Simulation summary

Calculations on Ca3Mg2Ge2WO12 [I41/acd] with r²SCAN yield a ΔEf of -2.7 eV per atom. Calculations on the (001) surface of La8AuTa7O32 [P1] with r²SCAN (remark: may be polar) yield a specific surface energy of 1.1 J m⁻². Calculations on the (110) surface of Sc3Zr4Ir4Cu3Sn3Sb4 [C2] with r²SCAN (remark: may be polar) yield a specific surface energy of 1.7 J m⁻². Calculations on BaFeRh3As3 [Cmme] with r²SCAN yield a bulk modulus B of 97 GPa. With r²SCAN, we obtain for Co2MnTaSb2 [P-4m2] a volume per atom of 17 Å³ per atom. With HSE06, we obtain for AlLaS3 [Pna21] a calculated Eg (direct) of 3.46 eV and a bandgap calculated with spin–orbit coupling (SOC) of 3.40 eV. Calculations on Al2CoMn [R-3m] with r²SCAN yield a calculated band gap of 0.0 eV. With r²SCAN, we obtain for the (211) surface of Na2CaC2O6 [P-4] a specific surface energy of 0.5 J m⁻². With r²SCAN, we obtain for Nb4LaKO12 [Pmc21] a ΔEf of -3.0 eV per atom. With r²SCAN, we obtain for the (111) surface of Ta29AsN50 [Cm] a specific surface energy of 1.7 J m⁻². With r2SCANh, we obtain for ScBiSr2O6 [P21/c] a calculated Eg (direct) of 3.71 eV, a bandgap calculated with spin–orbit coupling (SOC) of 3.67 eV, a ρ of 6.37 g cm⁻³ and a decomposition energy ΔEd (compound minus competing phases) of -60 meV/atom. With r2SCAN+U+rVV10, we obtain for the (100) surface of NiLa2BaO5 [P-421m] a specific surface energy of 1.0 J m⁻².